Calculated properties

HSE06 ΔSCF on r2SCAN+rVV10 geometries run on α-cristobalite SiO2(101) with 2.4 OSiMe3 and 2.4 OH per nm², B atom (in BCl2; bonded to 2 Cl, and to C of the surface) of reacted BCl3 (split into CH3BCl2 (with CH3 from the slab, with no bond to the surface) and Cl (on Si)), coverage 0.61 per nm² (remark: its lab check passed, but had no case like this; one of several forms of this termination; other products may be lower; less sure, as electrons probably drifted into a level that the hole pulls down) finished: B 1s XPS binding energy referred to the vacuum level of the surface before adsorption and calibrated to a single measured peak = 197.33 eV
PBEsol ΔSCF on r2SCAN+rVV10 geometries run on Si(100)-(2×1) slab with one OH at the same end of every dimer in a row and one H at the opposite end, B atom (bonded to 3 F, and to O of the surface) of intact adsorbed BF3, adsorbate coverage of 0.85 per nm² (remark: its lab check passed, but had no case like this) finished: B 1s XPS binding energy referred to the vacuum level of the surface before adsorption and calibrated to a single measured peak = 198.90 eV